r²SCAN gives the C11b MoSi2 (-1 1 -10)/(1 0 1) 56° asymmetric grain boundary (remark: not checked against measurements) a grain boundary energy of 2.44 J/m2.

rev-vdW-DF2 gives the band of the Si-H stretch of SiH bonded to three Si (one mode per cell) at the reacting site after the step N-H* + SiMe3(NMe2) → N-SiMe3* + HNMe2 on 2×1-reconstructed (100) face of silicon with each row consisting of identically oriented NH2–Si–Si–H dimers (simulation cell of 1.2 nm²) (remark: not checked against measurements; the product may have lower forms) an infrared intensity per cell for polarization perpendicular to the surface of 16 km/mol.

r2SCAN+rVV10 predicts that MoO2Cl2 adsorbed on a full inhibitor layer of acetic acid (bound by AcOH → C2H3O2* + ½ H2; 7.4 per nm²) on pristine W(110) (supercell area of 1.48 nm²) (remark: the adsorbed precursor is ionized, so this holds only at about one per cell) has a shortest distance from the molecule's Mo to an inhibitor's H of 3.01 Å, a z-position of the precursor Mo relative to the top heavy atom of the undisturbed layer of 3.2 Å and a net QTAIM (Bader) charge of the adsorbed species of -0.49 e.

LDA predicts that parallel-stacked bilayer InSe switched from AbbA BccB to AbbA CaaC by interlayer sliding (-1% in-plane biaxial strain, sites labeled bottom to top, uppercase for anions and lowercase for cations) (remark: the same calculation in r2SCAN+rVV10 missed its lab check) has a shear domain wall thickness in the FK model of 3.40 nm.

RPBE predicts that an N dangling bond (backed by three Ga) near the interface of SiO2 on the polar faces of GaN (0.9 Å into the GaN from interface 2, the N face, (000-1), of GaN against SiO2, total charge 0, reaction: N• + H2 → N-H + H) (remark: one path at one site in one model; a higher saddle may be missing; not checked against measurements) has a TS energy referenced to the separated reactants, neutral dangling bond and gas-phase H2 of 1.55 eV.

rev-vdW-DF2 predicts that atomic C adsorbed on Ru/Si-terminated CsCl-type RuSi(110) has a shortest interfacial C–Si bond, adsorbate C to surface Si of 1.82 Å and a shortest interfacial C–Ru bond, adsorbate C to surface Ru of 2.17 Å.

r2SCAN+rVV10 gives Ir_3 on clean α-Al2O3(0001) (not reacted with the substrate) (remark: this method missed its lab check; the flat form isn't level) an energy of the heaped or upright form less the flat-lying form of 0.17 eV.

LAK on r2SCAN geometries predicts that an O atom (bonded to 2 Ga and 1 Zn; 2.91 Å from the defect) at an O vacancy holding one H (charge -1; as H on metal; the missing O was bonded to 3 Ga; nearest metals Ga at 1.8 Å, Ga at 2.2 Å, Ga at 2.4 Å, Ga at 2.8 Å and Zn at 3.2 Å) in amorphous In-Ga-Zn-O (In:Ga:Zn = 1:4:1) (remark: such values missed their lab check; a learned potential made the glass; it may ionize in a larger cell; metals trap two of the electrons, and in HSE06 such forms are almost never as stable as charge +1) has a ¹⁷O quadrupolar coupling constant C_Q of 3.99 MHz.

r2SCAN+rVV10//rev-vdW-DF2 predicts that the reaction CH3NH* → CH3* + NH* on Al-terminated Al3Ti(110) (remark: not checked against measurements) has a ΔE of reaction with adsorbates at infinite separation of -0.38 eV.

r²SCAN predicts that an O atom (bonded to 3 In; 2.71 Å from the defect) at interstitial H (charge -1; as a hydroxyl; nearest metals In at 2.5 Å, Zn at 2.7 Å, In at 2.7 Å, In at 2.8 Å and In at 3.1 Å) in amorphous In-Ga-Zn oxide (In:Ga:Zn = 3:1:1) (remark: such values missed their lab check; a learned potential made the glass; it may ionize in a larger cell; metals trap two of the electrons, and in HSE06 such forms are almost never as stable as charge +1; includes a lasting rearrangement of the glass) has a ¹⁷O quadrupolar coupling constant C_Q of 5.13 MHz and an electric field gradient asymmetry parameter of 0.21.

HSE gives a Ge dangling bond (backed by three O) near the interface of nitrided GeO2 on Ge(001) (5.1 Å into the amorphous GeO2 from interface 1) (remark: one site in one model; this method missed its lab check) an ε(0/-1) − E_VBM, Ge of 0.42 eV.

r²SCAN predicts that an In atom (bonded to 6 O; 2.99 Å from the defect) at interstitial H (charge +1; as a hydroxyl; nearest metals Ga at 2.4 Å, Zn at 2.7 Å, In at 2.7 Å, Ga at 2.8 Å and In at 3.0 Å) in amorphous In-Ga-Zn-O (In:Ga:Zn = 1:2:1) (remark: not checked against measurements; a learned potential made the glass; without the cell's charged background, about 0.2 eV higher per unit of positive charge; with the core hole its sign may differ) has an In 1s XPS binding energy shift (initial-state approximation) referenced to the mean of all In sites in the defect-free film of 0.39 eV and an initial-state In 1s core-level shift (CLS) from the same atom's binding energy in the pristine structure of 0.15 eV.